Computed values

Formula; Space group; measured; Method; Remark; Result
Zr3Cu5; P4/mmm, No. 123; -; DFT (r2SCAN); -; bulk modulus B 134 GPa
PbTiO3; C2/m, No. 12; -; r²SCAN+rVV10; -; "m*_h,∥c 1.1 m0; effective hole mass parallel to b 3.2 m0; hole effective mass along a* 14 m0"
ZrPt7Ge2; I4/mmm, No. 139; -; DFT (r2SCAN); -; "interband ε_2 at 0.5 eV 26; interband ε_2 at 0.75 eV 26; interband ε_2 at 1 eV 22; interband ε_2 at 1.25 eV 19; interband ε_2 at 1.5 eV 23; interband ε_2 at 2 eV 36"
NaAuUS3; Cmcm, No. 63; -; hybrid DFT (HSE06); -; calculated min. direct gap 2.46 eV
Sr5Sn2; C2/c, No. 15; -; DFT (r2SCAN); -; "C44 17.1 GPa; C55 16.9 GPa; C66 15.1 GPa; C15 2.9 GPa; C25 -1.2 GPa; C35 7.3 GPa"
Na2UTe3; C2/m, No. 12; -; r²SCAN+rVV10; -; "partial DOS of U 6d states at E_F per eV and U atom 0.056; partial DOS of U 5f states at E_F per eV and U atom 0.86; partial DOS of Te 5s states at E_F per eV and Te atom 0.004; partial DOS of Te 5p states at E_F per eV and Te atom 0.065"
PdGe2Te4; R-3m, No. 166; -; r²SCAN+rVV10; metallic, and in good metals electrons carry most of the heat; "bulk modulus divided by modulus of rigidity 1.62; longitudinal wave speed c_L 3.13 km s⁻¹; transverse acoustic velocity 1.82 km s⁻¹; average sound speed v_avg 2.02 km s⁻¹; characteristic Debye temperature Θ 202 K; κ_L,min 0.42 W m⁻¹ K⁻¹"
CuS2F; C2221; -; r²SCAN+rVV10; -; "optical absorption per unit volume of a small spherical particle in water between 400 and 700 nm 38 μm²/μm³; optical absorption per unit volume of a small spherical particle in water between 700 and 1350 nm 6.7 μm²/μm³"
ScWFe; Imma, No. 74; -; DFT (r2SCAN); -; V/N 16.4 Å3/atom
YPt2ZnGa; I-4m2, No. 119; -; DFT (r2SCAN); -; "Y-site V_zz 9.96 ×10²¹ V/m²; Y-site field-gradient asymmetry parameter 0.00; Zn-site V_zz -1.82 ×10²¹ V/m²; Zn-site field-gradient asymmetry parameter 0.00; modulus of the zinc nuclear quadrupole coupling e²Qq/h 5.38 MHz; highest Zn NQR frequency 1.61 MHz"
β-AuSe; -; band gap = 0.7 eV (β, bulk); hybrid DFT (HSE06); -; calculated band gap E_g 0.00 eV
TlCrSeO6; P312, No. 149; -; DFT (r2SCAN); -; heat of formation -1.18 eV per atom
HfTi5C6; C2/m, No. 12; -; DFT (r2SCAN); -; "distance between the nearest titanium and carbon atoms 2.15 Å; distance between the nearest hafnium and carbon atoms 2.23 Å"
CoTaTe5; Cmcm, No. 63; -; r²SCAN+rVV10; -; "average Bader charge of Co 0.10 e; average Bader charge of Ta 1.35 e; average Bader charge of Te -0.29 e"
Ca2Ga3; Fdd2, No. 43; -; DFT (r2SCAN); -; "elastic shear modulus 33.8 GPa; Young's modulus E 82.6 GPa; Poisson's ratio ν 0.22; ρ 4.22 g cm⁻³; bulk modulus B 49.7 GPa; A_U 0.49"
LaMnSi; P4/nmm, No. 129; -; DFT (r2SCAN); -; "partial DOS of La 5d states at E_F per eV and La atom 0.48; partial DOS of La 4f states at E_F per eV and La atom 0.045; partial DOS of Mn 3d states at E_F per eV and Mn atom 0.26; partial DOS of Si 3p states at E_F per eV and Si atom 0.095"